Within r²SCAN+rVV10 on rescaled r²SCAN geometries, Cl trapped at a vacancy of Nb in NbN (P-6m2) (remark: not checked against measurements; the small cell strains the interstitial, raising its energy) is found to have a log10 of the vacancy concentration per host atom required to trap 50% of the Cl at 100 °C of -69.3, a log10 of the vacancy concentration per host atom required to trap 50% of the Cl at 400 °C of -38.6 and a log10 of the vacancy concentration per host atom required to trap 50% of the Cl at 800 °C of -24.4. Cl trapped at a vacancy of Si in Ni3Si (No. 221) was studied in r2SCAN meta-GGA (remark: not checked against measurements; the small cell strains the interstitial, raising its energy), where its log10 of the vacancy concentration per host atom required to trap 50% of the Cl at 100 °C equals -78.0, its log10 of the vacancy concentration per host atom required to trap 50% of the Cl at 400 °C equals -43.3 and its log10 of the vacancy concentration per host atom required to trap 50% of the Cl at 800 °C equals -27.2.